With r²SCAN, we obtain for orthorhombic NbVFe [Imma] a site-averaged V spin moment (incl. induced contributions) of 0.41 Bohr magnetons and a site-averaged Fe spin moment (incl. induced contributions) of 1.93 Bohr magnetons.
Calculations on trigonal CaTc₂O₈ [P3̄m1] with r2SCAN+rVV10 yield an average net Bader charge per Ca atom of 1.69 e, an average net Bader charge per Tc atom of 2.63 e and an average net Bader charge per O atom of -0.87 e.
Calculations on monoclinic CsAgCu₂S₂ [C2/m] with r2SCAN+rVV10 yield a Vzz at the Cs nucleus of 3.66 ×10²¹ V/m², an asymmetry parameter η of the Cs EFG tensor of 0.46, a Cs quadrupolar coupling magnitude of 0.303 MHz, a highest Cs NQR frequency of 0.064 MHz, a Vzz at the Ag nucleus of -18.8 ×10²¹ V/m² and an asymmetry parameter η of the Ag EFG tensor of 0.04.
Calculations on monoclinic Ag₅In₂F₁₂ [C2/m] with r²SCAN yield a theoretical smallest valence-to-conduction band separation at the same k-point of 0.33 eV.
Calculations on tetragonal CsTlRuO₄ [I4̄] with r2SCAN+rVV10 yield an electron eff. mass (ab plane) of 7.0 m_0.
With r²SCAN, we obtain for monoclinic TlUVO₆ [C2] a theoretical lowest direct bandgap including spin-orbit interaction of 2.09 eV.
Calculations on orthorhombic UCr₆P₄ [Pmmn] with r²SCAN yield a V/N of 14.1 Å³/atom.
Calculations on Ta2NiRh [P4mm] with r²SCAN yield an average volume of tantalum atoms by Bader partitioning of 15.0 Å3, an average volume of nickel atoms by Bader partitioning of 13.1 Å3 and an average volume of rhodium atoms by Bader partitioning of 17.3 Å3.
With r²SCAN, we obtain for HfTi5Sn3 [P63/mcm] a PDOS(EF) of hafnium 5d orbitals per eV per atom of Hf of 0.14, a PDOS(EF) of titanium 3d orbitals per eV per atom of Ti of 0.13, a PDOS(EF) of tin 5s orbitals per eV per atom of Sn of 0.002 and a PDOS(EF) of tin 5p orbitals per eV per atom of Sn of 0.015.
Calculations on NbMoCo6 [Pmm2] with r²SCAN yield a resistivity–mean free path product along the worst axis of 44.9 ×10⁻¹⁶ Ω m².
Calculations on monoclinic IrSbP [P2₁/c] with r²SCAN yield a hole effective mass along a direction 6° from [101̄] of 0.24 m_0, a hole eff. mass (b direction) of 0.40 m_0 and a hole effective mass along a direction 7° from [101] of 1.3 m_0.
With r2SCAN+rVV10, we obtain for monoclinic BSeCl [C2/m] an energy separation between the two highest valence bands of 0.07 eV.